Simulation summary

Si dangling bond with three O back-bonds near the nitrided SiO₂/Si₀.₇₅Ge₀.₂₅(110) interface, with the Si₀.₇₅Ge₀.₂₅ strained to Si, 6.1 Å into the amorphous SiO2 from interface 1, total charge +1, reaction: Si-H + H on an anion → bare Si + H2 by r²SCAN (remark: one path at one site in one model; the same calculation in HSE06 missed its lab check) → energy of the initial state relative to the neutral dangling bond alone, H2 in the gas and a hole at the valence edge of Si0.75Ge0.25 -0.32 eV, energy of the transition state relative to the neutral dangling bond alone, H2 in the gas and a hole at the valence edge of Si0.75Ge0.25 0.15 eV, energy of the final state relative to the neutral dangling bond alone, H2 in the gas and a hole at the valence edge of Si0.75Ge0.25 -0.01 eV